r²SCAN gives TiTa2Ir (P42/mmc, no. 131) a bare plasma frequency ωpl of 3.67 eV, a root-mean-square Fermi velocity of 3.82 ×10⁵ m/s, an electrical resistivity times electron MFP of 15.3 ×10⁻¹⁶ Ω m², a ħω_p,min of 3.55 eV, a maximum plasma frequency of 3.90 eV and a figure of merit ρλ along the optimal transport axis of 13.8 ×10⁻¹⁶ Ω m². r²SCAN gives Pd4BiSb (C2/m, no. 12) an ε1 at 633 nm of -4.8 and an imaginary part of the dielectric constant at a wavelength of 633 nm of 15. r²SCAN predicts that HoCuPb (P63mc, no. 186) has a mean Bader charge on holmium atoms of 1.53 e, a mean Bader charge on copper atoms of -0.53 e and a mean Bader charge on lead atoms of -1.01 e. r2SCAN+rVV10 gives C14H22N8O12 (P-1, no. 2) a N 2p orbital occupancy per atom of 2.6 and a centre of gravity of the occupied N 2p states with respect to the top of the valence band of -7.43 eV. r2SCAN+rVV10 gives Cu2AsTe4 (P-42m, no. 111) a DOS(EF) (with SOC) of 0.57 per eV per atom. r²SCAN gives CaBiTaO6 (P-31c, no. 163) a distance to the convex hull of 100 meV/atom, an E_coh of 5.57 eV/atom, a crystallographic density Dx of 6.89 g cm⁻³ and a DFT+SOC formation energy of -2.258 eV/atom. r²SCAN gives Ca3Au2Zn4 (C2/m, no. 12) a second-order elastic constant C11 of 79.7 GPa, a second-order elastic constant C12 of 55.6 GPa, a second-order elastic constant C13 of 29.5 GPa, a second-order elastic constant C22 of 98.4 GPa, a second-order elastic constant C23 of 52.9 GPa and a second-order elastic constant C33 of 81.5 GPa. r2SCAN+rVV10 predicts that CuPtSe4 (C2/m, no. 12) has a formation energy of -0.23 eV/atom. r²SCAN predicts that Na3Tl2InO6 (C2/m, no. 12) has a second-order elastic constant C46 of -7.0 GPa. r²SCAN gives RbKNa2O2 (P-3m1, no. 164) an atomic volume of 17.8 Å3/atom. HSE06 predicts that BaSr4O5 (C2/m) has a calculated smallest valence-to-conduction band separation at the same k-point of 4.45 eV and a calculated band gap with SOC of 4.36 eV. r²SCAN predicts that FeAlGe (P42/mmc, no. 131) has a bulk modulus of 104 GPa.